We ran r²SCAN on a (001)-oriented surface of Cu23Ag17 (#1) and found that its surface energy σ is 1.1 J m-2.
When the (110) surface of Cu3GeTe4 (I-42m) is calculated with r2SCAN+rVV10, the surface energy σ is 0.6 J m-2.
We ran r²SCAN on a (102)-oriented surface of T2-phase NaNbO3 and found that its surface energy σ is 1.0 J m-2.
We ran r²SCAN on a (311)-oriented surface of D03 Fe3Ge and found that its surface energy σ is 1.8 J m-2.
We ran r2SCAN+rVV10 on a (101)-oriented surface of La2ZnBi4 (#115) and found that its surface energy σ is 0.9 J m-2.
We ran r²SCAN on a (110)-oriented surface of BaPdO3 (#221) and found that its surface energy σ is 0.9 J m-2.
We ran r²SCAN on the (112) surface of Ti5N2 (C2/c) and found that its surface energy σ is 2.3 J m-2.
We ran r²SCAN on a (001)-oriented surface of TiW (#65) and found that its surface energy σ is 2.6 J m-2.
When a (110)-oriented surface of MgBe2Te3 (#36) is calculated with r²SCAN, the surface energy σ is 0.3 J m-2.
We ran r²SCAN on a (110)-oriented surface of V (#229) and found that its surface energy σ is 2.6 J m-2. Experimentally, V (bcc, Im-3m) has a mean surface energy of 2.5 J/m².
When a (20-1)-oriented surface of VAs2 (#12) is calculated with r²SCAN, the surface energy σ is 1.0 J m-2.
We ran r²SCAN on a (100)-oriented surface of ordered ZnTe0.125Se0.875 (#115) and found that its surface energy σ is 0.4 J m-2.
We ran r²SCAN on a (102)-oriented surface of SrPd2Si2 (#139) and found that its surface energy σ is 1.0 J m-2.
When the (210) surface of BaZnS2 (Pnma) is calculated with r²SCAN, the surface energy σ is 0.6 J m-2.
When a (10-10)-oriented surface of TiCrC2 (#194) is calculated with r²SCAN, the surface energy σ is 2.1 J m-2.
We ran r²SCAN on a (010)-oriented surface of YFe4Si2 (#58) and found that its surface energy σ is 2.0 J m-2.
When a (11-24)-oriented surface of MnFeGa (#194) is calculated with r²SCAN, the surface energy σ is 1.7 J m-2.
When a (110)-oriented surface of zinc-blende GaP is calculated with r2SCAN+rVV10, the surface energy σ is 1.1 J m-2. As measured, it has a surface energy of 0.94 J/m² ((110) face, fracture energy, fracture experiments).
When a (100)-oriented surface of L21 Fe2MnSi is calculated with r²SCAN, the surface energy σ is 2.2 J m-2.